* In4AlSb5 (space group R3m): TASK average electron effective mass 0.05 m₀